DFT results

When ordered Cd₀.₅Zn₀.₅Te (space group R3m) (biaxial ε∥ = -2%, (0001) plane) is calculated with DFT-LDA, the mh* (harmonic average over directions) is 0.170 m₀, the strain energy per atom is 6.926 meV/atom and the half-trace of the in-plane stress tensor (compression negative) is -1.874 GPa. We ran AM05 on Cs₂CuInBr₆ (space group I4/mmm) (remark: doubtful: it includes the strain energy of another functional's geometry) and found that its formation energy is -1.14 eV per atom.